{"formula": "Ba2Sr(BO3)2", "sg": "R-3m", "xc": "r2SCAN shifted to the HSE06 gap", "refractive index at 589 nm (across c)": 1.80, "refractive index at 589 nm (along c)": 1.72}
{"formula": "Hg7SnP4Br6", "sg": "P213", "xc": "r2SCAN+rVV10", "energy above hull [meV/atom]": 0.0, "cohesive energy [eV/atom]": 2.18, "density [g/cm³]": 7.17, "formation energy with spin-orbit coupling [eV/atom]": -0.427}